Computed values

Calculations on Ta2FeCu (P4/mmm) (on the lattice of Hf2FeCu) with HSE06 yield a computed band gap of 0.00 eV.